SCAN+rVV10 run on wolframite-type GaTaO4 finished: E_form = -2.74 eV/atom